With MACE-MPA-0 (machine-learned potential), we obtain for Ba2LuWO6 in P4/mmm (+1% uniaxial strain along [100]) a mean atomic volume of 15 A^3/atom. With DFT (PBEsol), we obtain for PdAgSn4 in P4/mmm (remark: without LO-TO splitting) a maximum zone-center phonon frequency (no LO-TO splitting) of 154 cm-1. With PBEsol+SOC, we obtain for Mn4P2O9 in Pnma a largest single-site spin moment (m_max) of 4.470 Bohr magnetons and a maximum absolute m_orb over all atomic sites of 0.001 Bohr magnetons. With r2SCAN meta-GGA, we obtain for Zr3Ni4Si3Ge in Imm2 (-2% biaxial strain in the (001) plane) an electronic DOS in a window of about ±0.4 eV centered on the Fermi energy of 0.366 states/eV per atom, an elastic strain energy of 13.37 meV atom⁻¹ and an average in-plane stress (tensile positive) of -7.773 GPa. Calculations on CuWS4 in P2/c with r2SCAN meta-GGA yield an electronic DOS in a window of about ±0.4 eV centered on the Fermi energy of 0.475 states/eV per atom. With r2SCAN meta-GGA, we obtain for TiTaNbMo6 in P312 an electronic DOS in a window of about ±0.2 eV centered on the Fermi energy of 0.673 states/eV per atom. With r2SCAN meta-GGA, we obtain for Sb2Ga2STe5 in Cm an average distance from the Sb site to its 4 nearest neighbors of 2.943 Å. With DFT (PBEsol), we obtain for In3GaGe4O14 in R-3m a mean atomic volume of 10 A^3/atom. Calculations on Mg3Pd4Ga2 in P-3m1 (-1.2% biaxial strain in the (0001) plane) with MACE-MPA-0 (machine-learned potential) yield an elastic strain energy of 3.158 meV atom⁻¹ and an average in-plane stress (tensile positive) of -2.716 GPa. With TASK, we obtain for Sb2Ga2Se3Te3 in P2/m (+1.8% shear strain between [010] and [100]) an electronic DOS in a window of about ±0.2 eV centered on the Fermi energy of 0.312 states/eV per atom. With r2SCAN meta-GGA, we obtain for Cd7MgSeTe7 in R3m a ρ of 5.406 g/cm3, an average nearest-neighbor distance ⟨dNN⟩ of 2.796 Å, a lattice constant a of 4.594 Å, a lattice constant c of 89.91 Å and an average distance from the Mg site to its 4 nearest neighbors of 2.797 Å. Calculations on Hg6S3SeTe2 in Cm with Stillinger-Weber (force field) (remark: without LO-TO splitting) yield a maximum zone-center phonon frequency (no LO-TO splitting) of 335 cm-1. With r2SCAN+D3(BJ), we obtain for C16H20S2 in P-1 (at 2 GPa) (remark: without LO-TO splitting) a maximum zone-center phonon frequency (no LO-TO splitting) of 3217 cm-1. With PET-OMat-S (machine-learned potential), we obtain for Y2CoNi4Ge3 in P-4m2 a mean atomic volume of 16 A^3/atom. Calculations on BiF3 in Fm-3m with optB88-vdW yield a calculated energy band gap of 4.2 eV. With BEEF-vdW, we obtain for Ti2Rh4Ni2B in I4/mmm an enthalpy of formation of -0.6 eV/atom. Calculations on TaNiGa in F-43m with DFT-LDA (remark: doubtful: the gap is so narrow that the bands may be inverted) yield an electron effective mass m* of 0.23 m_e. With HSE06 hybrid DFT, we obtain for Pd2AlSn in P2_1/c an electronic DOS in a window of about ±0.4 eV centered on the Fermi energy of 0.228 states/eV per atom. With HSE06 hybrid DFT, we obtain for LaInGeN2O2 in P3m1 a calculated energy band gap of 1.9 eV. With AM05, we obtain for BaYLiSSe2 in Cmcm (remark: doubtful: it includes the strain energy of another functional's geometry) an enthalpy of formation of -2.0 eV/atom. Calculations on tetragonal CsPbBr3 (+2.4% biaxial strain in the (001) plane, other dimensions held) with optB86b-vdW yield a calculated min. direct gap of 1.993 eV. Calculations on ZrPd2Sb in P6_3/mmc with HSE06 hybrid DFT yield a mean atomic volume of 18 A^3/atom. Calculations on CsPbSiO3F in P-6m2 (on the lattice of CsPbCO3F) with HSE06 hybrid DFT yield an average nearest-neighbor distance ⟨dNN⟩ of 2.023 Å and an average distance from the Si site to its 3 nearest neighbors of 1.550 Å. With r2SCAN meta-GGA, we obtain for Mg2TiVIr2Zn2 in P-4m2 a compression modulus of 155 GPa.